DFT results

Crystal; Space group; Case; Method; Remark; Result
ilmenite-type CuVO3; R-3, no. 148; -; hybrid DFT (HSE06); -; theoretical energy band gap 1.43 eV
Sc6SbS4(130) slab; Cmcm, no. 63; -; the study of a molecule's splitting in DFT (r²SCAN, on a path from the gas that only a learned potential relaxed); on (130); r²SCAN barrier height Eb for dissociative chemisorption of gaseous H2 0 eV
calcite-type GaBO3; -; -; DFT (r2SCAN); -; "shear modulus μ 116 GPa; Young modulus 294 GPa"
Sr2Cu2ZnO2S2; I4/mmm, no. 139; -; DFT (r2SCAN); -; formation energy from the elements -1.65 eV atom⁻¹
beta-PbO; -; -; G0W0@r²SCAN (with r²SCAN's spin-orbit coupling added); -; "theoretical Eg^dir (G0W0+SOC) 3.22 eV; theoretical G₀W₀+SOC gap difference Eg(direct) − Eg(fundamental) 0.25 eV"
strontium zirconium selenide SrZrSe3; Pnma, no. 62; -; HSE06+D3; -; formation energy from the elements -1.89 eV atom⁻¹
Mg2Ag3Ga; Cmmm; interstitial C; DFT (r2SCAN); -; "excess volume of the cell with one added C atom over the pristine cell 10.2 Å3; change in the cell's net magnetic moment due to a single carbon interstitial 0.00 Bohr magnetons"
thallium titanium nitride TlTi3N2; P63/mmc, no. 194; -; DFT (r2SCAN); -; "shear modulus μ 102 GPa; Young modulus 256 GPa"
CaSiP2; P41212, no. 92; gap: HSE06, wavelength: 589, thickness: 500; r²SCAN with independent particles and HSE06's gap, where absorption reaches 1 per μm; 0.59 eV above the gap; photon energy at which the absorption coefficient reaches 1 μm⁻¹ 2.31 eV
Na2UO2(BO3); Cmcm, no. 63; (100) slab; the study of adsorption in HSE06+D4 (starting from r²SCAN's structures); -; ΔE_ads(CO) at the HSE06-D4 level -0.47 eV
La-Mg-Ag-In compound La3Mg2Ag3In; Amm2, no. 38; (122) slab; DFT (r2SCAN); -; surface formation energy 0.91 J m⁻²
Nb-Rh-Al compound NbRh3Al2; P-3m1, no. 164; (11-20) slab; the study of adsorption in HSE06 (starting from r²SCAN's structures); -; E_ads(S) from HSE06 -2.266 eV
Ag3BiSe4; C2/m; -; HSE06 with spin-orbit coupling; -; theoretical energy band gap 0.00 eV
calcium indium niobium fluoride Ca7InNb8F48; P-1, no. 2; -; DFT (r2SCAN); -; K0 6 GPa
nickel boride Ni4B3; Pnma, no. 62; (311) slab, spin-paired calculation; DFT (r2SCAN); -; surface formation energy 2.38 J m⁻²
tantalum cobalt carbide Ta4CoC2; Cmcm, no. 63; -; DFT (r2SCAN); -; magnetic moment per atom 0.00 μB per atom